At the DFT (r2SCAN) level, Ag₂PbS₄Sr (I4̄2m) shows a D(E) averaged from about 0.2 eV below to about 0.2 eV above EF of 0.558 states/eV per atom.
At the hybrid DFT (HSE06) level, B₂Mn₂Rh (Cmmm) (+4.5% shear deformation between [010] and [001]) shows a theoretical Eg of 0.0 eV.